| compound | space group | case | theory | result | experiment |
|---|---|---|---|---|---|
| LiYCu4Te4 | P2/m | - | HSE06 | calculated smallest direct gap 1.21 eV | - |
| TlCdSb | Pnma, #62 | - | r²SCAN+rVV10 | mass density 8.46 g/cc; signed distance to the hull of all other phases (positive above) -17 meV/atom; crystal binding energy relative to isolated atoms 2.27 eV per atom; total density of states (TDOS) at E_F 0.01 per eV per atom | - |
| Ni2CdIn8 | Cmmm | - | r²SCAN | V/N 25.0 Å³ per atom | - |
| KTaO3 | Pm-3m | - | a symmetry test for piezoelectricity | (e31,f²/ε)_max 0.0 GPa; hydrostatic piezoelectric coefficient d_h 0.0 pC/N; maximum shear-mode piezoelectric charge coefficient 0.0 pC/N; maximum thickness-shear mode (TSM) coupling k² 0.0 % | - |
| LiGe | P2/m | - | r²SCAN | mass density 4.25 g/cc; signed distance to the hull of all other phases (positive above) 51 meV/atom; crystal binding energy relative to isolated atoms 2.98 eV per atom; total density of states (TDOS) at E_F 0.23 per eV per atom | LiGe (I41/a): density 3.75 g/cm³ |
| ReZn | P-6m2 | - | PBEsol | mass density 14.67 g/cc; total density of states (TDOS) at E_F 0.55 per eV per atom | - |
| NaBeN | P-6m2 | - | r²SCAN+rVV10 | mass density 2.57 g/cc; signed distance to the hull of all other phases (positive above) 79 meV/atom; crystal binding energy relative to isolated atoms 3.97 eV per atom | - |
| Li3ClF6 | Cm | - | HSE06 | clamped-ion dielectric permittivity ε(∞) 2.14; minimum optical phonon frequency at q = 0 47 1/cm; highest optical phonon frequency for q → 0 including the nonanalytic term 768 1/cm | - |
| Na5AgBi2 | P-6m2 | - | r²SCAN | V/N 28.6 Å³ per atom | - |
| BeC7N2 | I-4m2, #119 | - | HSE06 | calculated bandgap energy 4.05 eV | - |
| Hf3CdB4 | R-3m | - | r²SCAN | net magnetic moment μ 0.00 Bohr magnetons per atom | - |
| NbNaBr2Cl6 | P-1, #2 | gap: HSE06, wavelength: 633, thickness: 500 | r²SCAN with independent particles and HSE06's gap, at 633 nm | real part of the refractive index at 633 nm (provided the direct gap exceeds the photon energy) 2.20; birefringence Δn at 633 nm for a photon energy below the direct gap 0.534 | - |
| Zr7Sb | P-6m2 | - | r²SCAN+rVV10 | mass density 7.01 g/cc; crystal binding energy relative to isolated atoms 5.77 eV per atom; total density of states (TDOS) at E_F 0.958 per eV per atom | - |
| Ru2ScSi2 | I4/mmm, #139 | - | r²SCAN | ω_max(Γ) without LO-TO splitting 465 1/cm; min. optical phonon freq. 137 1/cm; RMS phonon frequency 279 1/cm | - |
| Y3CaSi4C2 | P2/m, #10 | - | r²SCAN | formation energy per atom -0.58 eV per atom | - |
| Lu4Nb3O16As | P-4, #81 | - | r²SCAN+rVV10 | V/N 11.6 Å³ per atom | - |